Computed values

CoGeO4Zn [P4_122, No. 91]
functional: r2SCAN+U
electron effective mass: 0.30 mₑ

CsRbSiTe3 [C2/m, No. 12]
functional: r2SCAN+rVV10
electron effective mass: 0.90 mₑ

Ag2GeO4 [Fddd, No. 70]
functional: r²SCAN
electron effective mass: 0.99 mₑ

C16H12BrClO2S [P-1, No. 2]
functional: r2SCAN+rVV10
electron effective mass: 3.80 mₑ

CsSi [P-43n]
functional: r²SCAN
electron effective mass: 1.60 mₑ

CuK2MnS4 [Fddd, No. 70]
functional: r²SCAN
electron effective mass: 1.00 mₑ

Mg4FeO5 [P-1]
functional: r2SCAN+U
electron effective mass: 5.50 mₑ

EuAlTaO5 [C2/c]
functional: r²SCAN
electron effective mass: 1.20 mₑ

K2Ni3Se4 [Fddd, No. 70]
functional: r²SCAN
electron effective mass: 1.10 mₑ

Bi2ClF5 [Immm]
functional: r²SCAN
electron effective mass: 0.47 mₑ

Ba3CoSb2O9 [P-3m1]
functional: r2SCAN+U
electron effective mass: 0.25 mₑ

CsK2AgCl4 [Cmcm]
functional: r2SCAN+rVV10
electron effective mass: 0.53 mₑ

LaLiO6SrTe [F-43m, No. 216]
functional: r²SCAN
electron effective mass: 17.00 mₑ

BiO6RhSr [P-31c, No. 163]
functional: HSE06
electron effective mass: 2.20 mₑ

BrI3Rb2Sn [Immm, No. 71]
functional: r2SCAN+rVV10
electron effective mass: 0.15 mₑ

C24H20Cd2Cl2N12O2 [P-1, No. 2]
functional: r2SCAN+rVV10
electron effective mass: 3.80 mₑ

CaIn2Se4 [Cmcm]
functional: r2SCAN+rVV10
electron effective mass: 0.27 mₑ

α-NaO5PTi
functional: r²SCAN
electron effective mass: 4.50 mₑ

Al4GeS7 [Pmn2_1, No. 31]
functional: r²SCAN
electron effective mass: 0.93 mₑ

Rb4Ac3BiS8 [R-3m]
functional: r2SCAN+rVV10
electron effective mass: 0.63 mₑ

AgAsF7 [Imma, No. 74]
functional: r²SCAN
electron effective mass: 2.20 mₑ

RaSrPdF6 [Aea2]
functional: r²SCAN
electron effective mass: 27.00 mₑ

CePuCl6 [P-6]
functional: r2SCAN+U
electron effective mass: 15.00 mₑ

S7Y2Zr2 [Imm2, No. 44]
functional: r²SCAN
electron effective mass: 0.71 mₑ